DFT results

[r2SCAN+rVV10] AgSCl₅ (Imma): CB effective mass mn* within the layers = 0.33 m₀, m*_DOS (electrons) = 2.4 m₀, effective DOS Nc (T = 300 K) = 9.2e+19 per cm³, splitting between the lowest and second-lowest conduction bands = 0.15 eV, hole effective mass = 2.4 m₀, in-plane hole mass = 2.2 m₀